According to rev-vdW-DF2//r²SCAN+rVV10, a neutral Pb atom on Si's site in clean Si(001)-2×1 terminated by a monolayer of As (2.36 nm² simulation cell) (remark: r2SCAN+rVV10 missed its lab check) has a segregation energy from the ninth atomic layer to the second atomic layer (negative if favourable) of -0.68 eV, a segregation energy from the ninth atomic layer to the third atomic layer (between the dimer rows) (negative if favourable) of -0.48 eV, a segregation energy from the ninth atomic layer to the fourth atomic layer (between the dimer rows) (negative if favourable) of -0.34 eV, a segregation energy from the ninth atomic layer to the fourth atomic layer (under a dimer row) (negative if favourable) of 0.23 eV and a segregation energy from the ninth atomic layer to the sixth atomic layer (negative if favourable) of -0.02 eV. At the r²SCAN+rVV10 level, a neutral S atom on Si's site in H-covered Si(001)-2×1, strained by −1.5% in its plane (2.29 nm² cell) (remark: this method missed its lab check; the dopant has lost some of that site's bonds) shows a segregation energy from the ninth atomic layer to the second atomic layer (negative if favourable) of -0.17 eV. According to r²SCAN+rVV10, a neutral Te atom on Si's site in clean Si(001)-(2×1) surface, ε_xx = ε_yy = −1.5% (2.29 nm² simulation cell) (remark: this method missed its lab check; may include the trapping of the dopant's carrier) has a segregation energy from the ninth atomic layer to the second atomic layer (negative if favourable) of -1.48 eV, a segregation energy from the ninth atomic layer to the third atomic layer (between the dimer rows) (negative if favourable) of -0.71 eV and a segregation energy from the ninth atomic layer to the sixth atomic layer (negative if favourable) of -0.27 eV. At the RPBE//r²SCAN+rVV10 level, a neutral N atom on Si's site in clean Si(001)-2×1 terminated by a monolayer of P (2.36 nm² simulation cell) (remark: r2SCAN+rVV10 missed its lab check; includes a rearrangement of the surface; the dopant has lost some of that site's bonds) shows a segregation energy from the ninth atomic layer to the second atomic layer (negative if favourable) of -0.03 eV and a segregation energy from the ninth atomic layer to the third atomic layer (between the dimer rows) (negative if favourable) of 0.28 eV. According to rev-vdW-DF2//r²SCAN+rVV10, a neutral Ge atom on C's site in clean diamond(001)-2×1 (1.01 nm² cell) (remark: r2SCAN+rVV10 missed its lab check; its electronic state is in doubt) has a segregation energy from the ninth atomic layer to the second atomic layer (negative if favourable) of -3.23 eV, a segregation energy from the ninth atomic layer to the third atomic layer (between the dimer rows) (negative if favourable) of -2.50 eV, a segregation energy from the ninth atomic layer to the fourth atomic layer (between the dimer rows) (negative if favourable) of -1.83 eV, a segregation energy from the ninth atomic layer to the fourth atomic layer (under a dimer row) (negative if favourable) of 1.62 eV and a segregation energy from the ninth atomic layer to the sixth atomic layer (negative if favourable) of -0.08 eV. According to r²SCAN+rVV10, a neutral Ga atom on Ge's site in bare germanium (001) wafer surface, 2×1 reconstructed (1.28 nm² simulation cell) (remark: this method missed its lab check) has a segregation energy from the ninth atomic layer to the second atomic layer (negative if favourable) of 0.05 eV. According to rev-vdW-DF2//r²SCAN+rVV10, a neutral Al atom on Si's site in clean Si(001)-(2×1) surface, ε_xx = ε_yy = +3.0% (2.51 nm² simulation cell) (remark: r2SCAN+rVV10 missed its lab check; a bare dimer is flat rather than buckled in some state; a structure isn't fully relaxed; its electronic state is in doubt; on this stretched face a flat dimer may be lower; the reference has a trapped carrier, so it depends on that one's depth) has a segregation energy from the ninth atomic layer to the second atomic layer (negative if favourable) of -0.56 eV and a segregation energy from the ninth atomic layer to the sixth atomic layer (negative if favourable) of -0.03 eV. At the HSE06-D3(BJ)//r²SCAN+rVV10 level, a neutral Bi atom on Si's site in clean Si(001)-2×1 terminated by a monolayer of As (2.36 nm² simulation cell) (remark: r2SCAN+rVV10 missed its lab check; its electronic state is in doubt) shows a segregation energy from the ninth atomic layer to the second atomic layer (negative if favourable) of -0.71 eV, a segregation energy from the ninth atomic layer to the third atomic layer (between the dimer rows) (negative if favourable) of -0.29 eV, a segregation energy from the ninth atomic layer to the fourth atomic layer (between the dimer rows) (negative if favourable) of -0.22 eV, a segregation energy from the ninth atomic layer to the fourth atomic layer (under a dimer row) (negative if favourable) of 0.28 eV and a segregation energy from the ninth atomic layer to the sixth atomic layer (negative if favourable) of -0.02 eV.